First-principles data

Ru2ZnO6 (P42/mnm), Mo incorporated on the Ru sublattice (Mo_Ru), 1 out of 8 by r²SCAN -> unit-cell parameter a 4.561 angstrom, lattice constant c 9.140 angstrom, mean dopant-site bond length (CN = 6) 1.913 angstrom, atomic volume change ΔΩ/Ω_0 0.878 %
Sr3Pt4Zn4 (I-42m) by r²SCAN -> unit-cell parameter a 7.798 angstrom, lattice constant c 7.798 angstrom
Cd4Zn4SeO7 (R3m), dopants far apart by r²SCAN -> unit-cell parameter a 6.918 angstrom, lattice constant c 34.89 angstrom, shortest Se–Se distance 4.756 angstrom
TaNbN (Cm), S incorporated on the N sublattice (S_N) (site 2 of 2), 16.7% S doping by r²SCAN -> unit-cell parameter a 5.381 angstrom, lattice parameter b 9.318 angstrom, lattice constant c 5.048 angstrom, mean dopant-site bond length (CN = 6) 2.342 angstrom, atomic volume change ΔΩ/Ω_0 4.971 %
Hf2TiS2Se4 (P-3m1), Nb incorporated on the Hf sublattice (Nb_Hf), 1 out of 8 by r²SCAN+D3(BJ) -> unit-cell parameter a 3.622 angstrom, lattice constant c 18.04 angstrom, mean dopant-site bond length (CN = 6) 2.608 angstrom, atomic volume change ΔΩ/Ω_0 -1.460 %
Fe3Al (triiron aluminide) (I4/mmm), Ga incorporated on the Al sublattice (Ga_Al), 1 out of 8 by GGA-PBEsol -> unit-cell parameter a 3.985 angstrom, lattice constant c 11.41 angstrom, mean dopant-site bond length (CN = 8) 2.447 angstrom, atomic volume change ΔΩ/Ω_0 0.083 %
HfPtPdCu (I-4m2) by r²SCAN -> unit-cell parameter a 3.989 angstrom, lattice constant c 7.721 angstrom
ScAl2Si (I-4m2), Pb substituting for Si, 11.1% Pb by r²SCAN -> unit-cell parameter a 3.914 angstrom, lattice constant c 8.778 angstrom, mean dopant-site bond length (CN = 12) 2.988 angstrom, atomic volume change ΔΩ/Ω_0 2.653 %
CaNb6Sn6 (P6/mmm), In substituting for Sn (site 1 of 3), 1 in 12 by r²SCAN -> unit-cell parameter a 5.785 angstrom, lattice constant c 9.771 angstrom, mean dopant-site bond length (CN = 6) 2.985 angstrom, atomic volume change ΔΩ/Ω_0 0.387 %
Zr3Se2Te4 (P-3m1) by r²SCAN+D3(BJ) -> unit-cell parameter a 3.906 angstrom, lattice constant c 19.73 angstrom
CsFeMo2O8 (P-3) by r²SCAN (remark: not the ground state) -> unit-cell parameter a 5.718 angstrom, lattice constant c 7.997 angstrom
ordered Sn0.1Ge0.3Si0.6 (R3m), As incorporated on the Si sublattice (As_Si) (site 6 of 6), 1 out of 42 by GGA-PBEsol -> unit-cell parameter a 3.969 angstrom, lattice constant c 48.53 angstrom, mean dopant-site bond length (CN = 4) 2.465 angstrom, atomic volume change ΔΩ/Ω_0 0.078 %